formula, symmetry, system, lab value, method, remark, result
ZnGa2S4, I-42m, -, -, MACE-MPA-0 (machine-learned potential), -, volume 21.7 Å³/atom
Nb₂Ti₃CN₄, "Cm, No. 8", -, -, DFT-r2SCAN, -, density of states within about 0.4 eV of the Fermi level 0.384 states/eV per atom
AgCl, -, "(001) film, about 11 Å thick, with K for the outermost Ag", -, DFT-PBEsol, -, distance from a replaced site to the nearest atom of the rest of the film 2.731 Å
ordered PtS₀.₅Se₁.₅, "Cm, No. 8", "neutral S on the Pt site (SPt) (next to 2 S and 4 Se), 36-atom host supercell, chemical potentials taken from the elemental phases", -, DFT-PBEsol, doubtful: it includes the strain energy of another functional's geometry, formation energy 1.70 eV
rutile SnO2, P42/mnm, "(001) surface, 6.4 Å film", bulk SnO2 (P42/mnm): band gap 3.6 eV (bulk), GLLB-SC, -, computed smallest direct gap 3.184 eV
SnPbSSe, "R3m, No. 160", -, -, DFT-PBE, -, computed gap between filled and empty levels 0.050 eV
Zn₃S₂Se, "Imm2, No. 44", -, -, DFT-PBEsol, -, computed widest gap near the Fermi level 1.693 eV; computed gap between filled and empty levels 1.693 eV
ordered In₀.₅Ga₀.₅As, "P3m1, No. 156", "neutral As vacancy (VAs) (site 3 of 6), 48-atom host supercell", -, DFT-PBEsol, doubtful, net spin moment of the cell 0.331 μB; largest spin moment on one atom 0.018 μB